Simulation summary

| compound | space group | case | functional | remark | substitution energy [eV] |
|---|---|---|---|---|---|
| alpha-GeTe | R3m | Be(Ge), sublattice concentration 1/16 | vdW-DF2 | doubtful: it includes the strain energy of another functional's geometry | -0.14 |
| orthorhombic Ga4NP2Sb | Pmm2 | Te(Sb), sublattice concentration 1/4 | SOGGA11 | - | -0.35 |
| orthorhombic In8N3As5 | Pmm2 | P(As) (site 1 of 3), sublattice concentration 1/10 | LDA | doubtful: it includes the strain energy of another functional's geometry | 0.02 |
| Y3Ir2AgIn3 | P31m | Pd substituting for Ir, 1 in 6 | PBEsol | - | -0.65 |
| tetragonal Sn6MgCa | P4/mmm | Hf(Ca), sublattice concentration 1/4 | PBEsol | - | 1.30 |
| CsCl-type AlRu | - | vanadium incorporated on the ruthenium sublattice, sublattice concentration 1/16 | r2SCAN | - | 0.55 |
| Y2Au2Pb | P42/mnm | Ag substituting for Pb, 1 in 8 | r2SCAN | - | 0.61 |
| triclinic SnSi6C2Ge5 | P1 | P(Ge) (site 1 of 5), sublattice concentration 1/10 | MACE-MPA-0 (machine-learned potential) | doubtful: it relaxed to a cell whose proportions differ from the given one's by over 8% | -0.44 |